{"compound": "Nd3S2Br5", "space_group": "Pnma", "method": "r²SCAN+rVV10 shifted to the HSE06 gap", "remark": "4f levels left out", "photon energy hν at the 1 per micron onset of direct absorption [eV]": 3.96, "calculated absorption onset energy minus bandgap [eV]": 0.07, "photon energy hν at the 10 per micron onset of direct absorption [eV]": 4.22, "direct absorption coefficient at 589 nm [per μm]": 0.00, "ideal solar cell efficiency η (thickness L = 0.5 μm, direct absorption) [%]": 0.0}
{"compound": "MgCs2I3Br", "space_group": "Immm", "method": "r²SCAN+rVV10 shifted to the HSE06 gap", "photon energy hν at the 1 per micron onset of direct absorption [eV]": 4.11, "calculated absorption onset energy minus bandgap [eV]": 0.17, "photon energy hν at the 10 per micron onset of direct absorption [eV]": 5.47, "direct absorption coefficient at 589 nm [per μm]": 0.00, "ideal solar cell efficiency η (thickness L = 0.5 μm, direct absorption) [%]": 0.0}
{"compound": "C3H2O4", "space_group": "P4_12_12", "method": "r²SCAN+rVV10 shifted to the HSE06 gap", "photon energy hν at the 1 per micron onset of direct absorption [eV]": 5.44, "calculated absorption onset energy minus bandgap [eV]": 0.01, "photon energy hν at the 10 per micron onset of direct absorption [eV]": 6.14, "direct absorption coefficient at 589 nm [per μm]": 0.00, "ideal solar cell efficiency η (thickness L = 0.5 μm, direct absorption) [%]": 0.0}
{"compound": "NiKPO4", "space_group": "Pna2_1", "method": "r²SCAN+U shifted to the HSE06 gap", "photon energy hν at the 1 per micron onset of direct absorption [eV]": 4.81, "calculated absorption onset energy minus bandgap [eV]": 0.09, "photon energy hν at the 10 per micron onset of direct absorption [eV]": 5.44, "direct absorption coefficient at 589 nm [per μm]": 0.00, "ideal solar cell efficiency η (thickness L = 0.5 μm, direct absorption) [%]": 0.0}